DFT results

| formula | space group | system | method | remark | result |
|---|---|---|---|---|---|
| a shorted capacitor of polar (Pca21) Hf0.5Zr0.5O2 (111) between Ir(111) electrodes | - | 6 cation planes thick, ordered alloy, fcc Ir strained to fit the film, abrupt single-domain model, polarization counted from cubic fluorite, with 1/2 N added for each outermost cation at its top interface, polarized toward the top interface, planes counted from the interface that the polarization points away from | r²SCAN+rVV10 | not checked against measurements | local cation–anion polar displacement normal to the interface at cation plane 1 0.14 Å; local cation–anion polar displacement normal to the interface at cation plane 2 0.19 Å; local cation–anion polar displacement normal to the interface at cation plane 3 0.18 Å; local cation–anion polar displacement normal to the interface at cation plane 4 0.18 Å; local cation–anion polar displacement normal to the interface at cation plane 5 0.18 Å; local cation–anion polar displacement normal to the interface at cation plane 6 0.23 Å |
| bare Cu(100) | - | ordered monolayer of the phosphonic acid C12H24F3O3P (R-PO(OH)2 → RPO3H* + ½ H2, R = 12,12,12-trifluorododecyl), 3.16 molecules per nm², 1 per cell | optB88-vdW on rev-vdW-DF2 geometries | not checked against measurements | per-molecule reaction energy ΔEr (from the uncoated surface and gaseous reactant, ΔEr < 0 favorable) -3.04 eV |
| cubic La2O3 | Ia-3 | sulfur substitutional on oxygen, atoms exchanged with reservoirs of the pure elements | DFT-HSE06 | not checked against measurements | defect formation energy at mid-gap 2.85 eV; q minimizing the formation energy E_f(q) at EF = Eg/2 above the VBM 0.00 e; defect formation energy ΔHD,q (q = +2, EF = EV) -0.72 eV; defect formation energy ΔHD,q (q = 0, EF = EV) 2.85 eV; defect formation energy ΔHD,q (q = -1, EF = EV) 7.39 eV |
| a shorted capacitor of wurtzite Al0.67Sc0.33N (0001) between Ru(0001) electrodes | - | 8 cation planes thick, ordered alloy with zigzag chains of the rarer cation, hcp Ru strained to fit the film, abrupt single-domain model, with 2/3 N added for each outermost cation at its top interface, polarized toward the top interface | PBEsol on r²SCAN+rVV10 geometries | the same calculation in HSE06 missed its lab check | electron Schottky barrier height with polarization pointing away from the interface 1.13 eV; Schottky barrier for electrons ΦBn (P toward the contact) 1.79 eV; hole Schottky barrier height with polarization pointing away from the interface 1.71 eV; hole SBH at the interface on the head side of the polarization vector 1.06 eV |